1. chalcopyrite GeSb2Zn, (102) slab: PBEsol WF 4.49 eV
2. Cr2Ti in Fd-3m, No. 227, (211) slab, NM calculation: r²SCAN WF 3.94 eV
3. Zr2Si in I4/mcm, (211) surface: r²SCAN WF 4.00 eV
4. V-phase AlSc2Si2, (310) slab: r2SCAN+rVV10 WF 3.96 eV
5. Al23B50 in P-1, No. 2, (001) slab: r²SCAN WF 4.37 eV
6. Ba3Ir in Pnma, (010) surface: r²SCAN WF 2.48 eV
7. Ag4Ga2Na in I4/mmm, No. 139, (112) slab: r²SCAN WF 3.44 eV
8. Hf3N4Y in R-3m, No. 166, (01-18) slab: r²SCAN WF 1.86 eV